Formula; Case; Theory; Ground-state Bader charge of Ru [e]; Bader charge on Ru in the core-hole state, including the charge of the hole [e]; Peak-to-peak variation of the initial-state ruthenium 3d5/2 shift among like atoms [eV]
clean (0001) surface of ruthenium; "surface Ru atom (bonded to 9 Ru, and to F of the adsorbate; level with the adsorbate-free surface's top heavy atom; one of 3 alike) beside intact adsorbed HfF4, adsorption density 0.99 nm⁻²"; r2SCAN on r2SCAN+rVV10 geometries; 0.14; -0.14; 0.06